r2SCAN run on zinc on the Al sublattice at the Σ5 (210)[001] symmetric tilt grain boundary in L1₂-ordered Al3Sc, solute concentration per unit boundary area: 0.89 nm⁻² finished: closest Zn-Al approach = 2.50 angstrom, closest Zn-Sc approach = 2.84 angstrom, grain boundary expansion relative to the clean boundary, measured along the boundary normal = -0.04 angstrom